Calculated properties

* Li4AgInSn2 [R-3m], -1.5% uniaxial strain along [11-20]: PET-OMat-S (machine-learned potential) strain energy 0.179 meV atom⁻¹, σ (uniaxial, tension positive) -0.075 GPa
* MgZnO2 [R-3m], +1% uniaxial strain along [11-20], other dimensions held: MACE-MPA-0 (machine-learned potential) strain energy 0.884 meV atom⁻¹, σ (uniaxial, tension positive) 2.824 GPa